DFT results

r2SCAN+U shifted to the HSE06 gap gives CoNb2O6 in C2/m a refractive index n along [010] at λ = 589 nm of 2.15, a refractive index n_c at 589 nm of 2.15 and a refractive index n at 589 nm for polarisation normal to (100) of 2.35.
r2SCAN+rVV10 predicts that Np1 Se4 Tl2 Y1 in P2/m has a formation energy of -1.49 eV/atom.
DFT-r2SCAN predicts that TaNb6Bi in Pm-3 has an avg. Bader vol. (Ta) of 19.8 Å3, an avg. Bader vol. (Nb) of 17.7 Å3 and an avg. Bader vol. (Bi) of 24.7 Å3.
DFT-r2SCAN gives Au2 N1 Y6 in P21/c a plasma frequency of 1.77 eV, a root-mean-square Fermi velocity of 2.04 ×10⁵ m/s, an interconnect figure of merit ρλ of 34.1 ×10⁻¹⁶ Ω m², a minimum plasma frequency of 1.57 eV, a max. plasma freq. of 1.98 eV and a product of bulk resistivity and mean free path (ρ_0λ) along the optimal axis of 26.2 ×10⁻¹⁶ Ω m².
r2SCAN+rVV10 predicts that Fe1 I12 Y7 in R-3 has a shear modulus G of 14.4 GPa, an E of 35.3 GPa, a transverse contraction ratio of 0.23, a ρ_calc of 5.02 g/cm³, a bulk modulus under hydrostatic loading of 21.8 GPa and a universal elastic anisotropy index of 0.12.
DFT-r2SCAN predicts that Cu1 In1 Pd4 in C2/m has a mean imaginary part of the interband dielectric function from 800 to 2500 nm of 24.
DFT-r2SCAN gives CuAg2Au2Zn in Pmc21 a mean imaginary part of the interband dielectric function from 800 to 2500 nm of 55.
DFT-r2SCAN gives Mn8 Ru1 in I4/mmm an average volume per atom of 13.9 Å^3/atom.